[HSE06 hybrid DFT] Si, carbon-chlorine pair (C_Si–Cl_i), net spin 0 μB at charge +1 and 1 μB at charge 0 (remark: such values missed their lab check): E_rel (q = +1, from the q = 0 geometry) = 0.21 eV, dimensionless Huang–Rhys coupling constant S for the defect relaxing in charge state +1 from its charge 0 geometry = 7.7, effective mode energy in charge state +1, one-dimensional +1/0 configuration coordinate = 27 meV, effective mode energy in charge state 0, one-dimensional +1/0 configuration coordinate = 22 meV, emission bandwidth at 0 K for hole capture by a center of charge 0 = 0.18 eV